Simulation summary

Crystal & Case & Theory & Remark & Result \\
\hline
gas-phase dissociative electron attachment e⁻ + SbH2(OiPr) → SbH2 + OiPr⁻ & - & PBE0-D3(BJ)//ωB97X-D3(BJ) & not checked against measurements & thermochemical threshold E_th(0 K) 0.99 eV \\
an antiparallel bilayer of ZrSe2 with its upper layer shifted 5/12 of the cell's long diagonal from AbC CbA stacking & under a vertical pressure of 2 GPa, sites lettered from the bottom, anions in capitals, AbC AcB is at 1/3 & r2SCAN+rVV10 & not checked against measurements & ΔE (ΔH) relative to AbC AcB stacking 14.15 meV per unit cell; vertical distance between the nearest atomic planes of adjacent layers 2.964 angstrom; potential step (top vacuum minus bottom vacuum) 54.9 mV \\
cassiterite (tin dioxide) & Mo on the Sn site (MoSn), q = +2, defect density 1×10²⁰ cm⁻³, without phonon-carrier scattering, orientational average & r2SCAN + T-matrix and Boltzmann transport & this method missed its lab check on dopants that give free carriers; the defect's scattering is probably a little low; the change in the bonds probably reaches beyond the atoms calculated & k_L (T = 300 K, boundary scattering length 20 nm) 9.94 W/(m K); k_L (T = 300 K, boundary scattering length 100 nm) 17.4 W/(m K); k_L (T = 300 K, boundary scattering length 1000 nm) 26.4 W/(m K) \\
isolated slab with 5 metal-atom layers built from bulk ferroelectric Pca21 ZrO2 in the (111) orientation & P along c, adsorption of 1 OH⁻ on the P+ surface and 1 H⁺ on the P− surface per 46 Å² & r2SCAN on r2SCAN+rVV10 geometries & not checked against measurements & surface energy per unit area (mean of both faces, relative to the crystal and free H2O at 0 K) 0.96 J m-2; total energy referenced to the bulk monoclinic (P21/c) crystal and isolated H2O molecules at T = 0 K 325.3 meV per cation; parent bulk phase energy with the monoclinic (P21/c) bulk set to zero 50.0 meV per cation; reaction energy relative to the bare film per pair of charges added to the surfaces, with uptake of H2O (negative if favorable) -2.197 eV \\